Computed values

rev-vdW-DF2 run on Sc(CH3NCH2) adsorbed on Al/Sc-terminated Al3Sc(111) finished: d_Sc–N of the adsorbed species = 2.09 Å, r_max(C–N), adsorbate-internal bonds = 1.47 Å